Crystal & System & Theory & Remark & Result \\
\hline
gaseous ZnMeF & name: fluoro(methyl)zinc & r²SCAN-D4//ωB97X-D3(BJ) & not checked against measurements; the ion is at best metastable & anion vertical detachment energy 0.99 eV \\
gaseous SiPhF3 & name: trifluoro(phenyl)silane & r²SCAN-D4//ωB97X-D3(BJ) & not checked against measurements; the ion is at best metastable & anion vertical detachment energy 0.34 eV \\
gaseous Te(CF3)Cl & name: chloro(trifluoromethyl)tellurium & ωB97M-V//ωB97X-D3(BJ) & not checked against measurements; spin-contaminated & anion vertical detachment energy 3.67 eV \\
gaseous Zn(OH)(iPr-amd) & name: (N,N'-diisopropylacetamidinato)(hydroxo)zinc & ωB97M-V//ωB97X-D3(BJ) & not checked against measurements; the ion is at best metastable & anion vertical detachment energy 0.85 eV \\
gaseous OsO2 & name: osmium dioxide & r²SCAN-D4//ωB97X-D3(BJ) & not checked against measurements; not a one-electron transition, so may not be a spectrum's first strong band & anion vertical detachment energy 2.83 eV \\
gaseous CoCp(CO)(N2) & name: carbonyl(cyclopentadienyl)(dinitrogen)cobalt & B2GP-PLYP-D3(BJ)//ωB97X-D3(BJ) & not checked against measurements; the double hybrid and the other functionals disagree; the ion is at best metastable & anion vertical detachment energy -0.22 eV \\
gaseous SnOF2 & name: difluorooxotin & ωB97M-V//ωB97X-D3(BJ) & not checked against measurements; spin-contaminated & anion vertical detachment energy 4.09 eV \\
gaseous RuCl & name: ruthenium monochloride & ωB97M-V//ωB97X-D3(BJ) & not checked against measurements; includes a large, rough spin-orbit shift; not a one-electron transition, so may not be a spectrum's first strong band & anion vertical detachment energy 1.30 eV \\
gaseous TeCl(NH2) & name: amidochlorotellurium & ωB97M-V//ωB97X-D3(BJ) & not checked against measurements; spin-contaminated & anion vertical detachment energy 3.11 eV \\
gaseous Ru(PF3)3 & name: tris(trifluorophosphine)ruthenium & B2GP-PLYP-D3(BJ)//ωB97X-D3(BJ) & not checked against measurements & anion vertical detachment energy 3.54 eV \\
gaseous MoCl2(NCMe)2 & name: bis(acetonitrile)dichloromolybdenum & ωB97M-V//ωB97X-D3(BJ) & not checked against measurements; a ground state's spin is unsure; the ion is at best metastable & anion vertical detachment energy 0.25 eV \\
gaseous Fe(C4H6)(CO)2 & name: (butadiene)dicarbonyliron & ωB97M-V//ωB97X-D3(BJ) & not checked against measurements & anion vertical detachment energy 1.90 eV \\
gaseous Al(Me-amd) & name: (N,N'-dimethylacetamidinato)aluminium & r²SCAN-D4//ωB97X-D3(BJ) & not checked against measurements; the ion is at best metastable & anion vertical detachment energy 0.56 eV \\
gaseous SBr2 & name: sulfur dibromide & ωB97M-V//ωB97X-D3(BJ) & not checked against measurements; spin-contaminated & anion vertical detachment energy 3.66 eV \\
gaseous NF2Br & name: bromodifluoroamine & CCSD(T)//ωB97X-D3(BJ) & not checked against measurements; not a one-electron transition, so may not be a spectrum's first strong band & anion vertical detachment energy (the anion is in loosely held pieces) 3.35 eV \\
gaseous W(CO)2(NO) & name: dicarbonyl(nitrosyl)tungsten & CCSD(T)//ωB97X-D3(BJ) & not checked against measurements; a ground state's spin is unsure; spin-contaminated & anion vertical detachment energy 2.36 eV \\
gaseous Si2H5(NiPr2) & name: (diisopropylamino)disilane & ωB97M-V//ωB97X-D3(BJ) & not checked against measurements; the ion is at best metastable & anion vertical detachment energy 0.40 eV \\
gaseous GaMe(OH2) & name: aqua(methyl)gallium & PBE0-D3(BJ)//ωB97X-D3(BJ) & not checked against measurements; more diffuse functions might bind the anion more; the ion is at best metastable & anion vertical detachment energy (the anion is in loosely held pieces) 0.34 eV \\
gaseous Fe(NO) & name: nitrosyliron & PBE0-D3(BJ)//ωB97X-D3(BJ) & not checked against measurements & anion vertical detachment energy 1.25 eV \\
gaseous CoF & name: cobalt monofluoride & r²SCAN-D4//ωB97X-D3(BJ) & not checked against measurements & anion vertical detachment energy 1.66 eV \\
gaseous SiH2(NMe3) & name: dihydrido(trimethylamine)silicon & CCSD(T)//ωB97X-D3(BJ) & not checked against measurements; the ion is at best metastable & anion vertical detachment energy (the anion is in loosely held pieces) 1.20 eV \\
gaseous SiF2Cl2 & name: dichlorodifluorosilane & CCSD(T)//ωB97X-D3(BJ) & not checked against measurements & anion vertical detachment energy 2.73 eV \\
gaseous Co2(CO)8 & name: dicobalt octacarbonyl & PBE0-D3(BJ)//ωB97X-D3(BJ) & not checked against measurements & anion vertical detachment energy (the anion is rearranged) 2.81 eV \\
gaseous c-C4F6 & name: hexafluorocyclobutene & PBE0-D3(BJ)//ωB97X-D3(BJ) & not checked against measurements & anion vertical detachment energy 2.27 eV \\
gaseous Ir(thd) & name: (2,2,6,6-tetramethyl-3,5-heptanedionato)iridium & ωB97M-V//ωB97X-D3(BJ) & not checked against measurements; a ground state's spin is unsure; spin-contaminated; lacks the spin-orbit correction & anion vertical detachment energy 1.00 eV \\
gaseous SnMe3(OSiH3) & name: trimethyl(siloxo)tin & r²SCAN-D4//ωB97X-D3(BJ) & not checked against measurements; the ion is at best metastable & anion vertical detachment energy 1.73 eV \\
gaseous AlF3(NHMe2) & name: (dimethylamine)trifluoroaluminium & ωB97M-V//ωB97X-D3(BJ) & not checked against measurements; the ion is at best metastable & anion vertical detachment energy (the anion is in loosely held pieces) 2.35 eV \\
gaseous Mo(NtBu)2 & name: bis(tert-butylimido)molybdenum & ωB97M-V//ωB97X-D3(BJ) & not checked against measurements & anion vertical detachment energy 1.87 eV \\
gaseous HfF4(OMe2) & name: (dimethyl ether)tetrafluorohafnium & ωB97M-V//ωB97X-D3(BJ) & not checked against measurements; the ion is at best metastable & anion vertical detachment energy 1.60 eV \\
gaseous NiI & name: nickel monoiodide & B2GP-PLYP-D3(BJ)//ωB97X-D3(BJ) & not checked against measurements; the double hybrid and the other functionals disagree; a ground state's spin is unsure; an electronic state is unsure; probably a little low, as the bonds to iodine come out too short & anion vertical detachment energy 0.61 eV \\
gaseous AlH(OH2) & name: aquahydridoaluminium & CCSD(T)//ωB97X-D3(BJ) & not checked against measurements & anion vertical detachment energy (the anion is in loosely held pieces) 0.58 eV \\
gaseous CF2ClBr & name: bromochlorodifluoromethane & B2GP-PLYP-D3(BJ)//ωB97X-D3(BJ) & not checked against measurements; spin-contaminated & anion vertical detachment energy 3.19 eV \\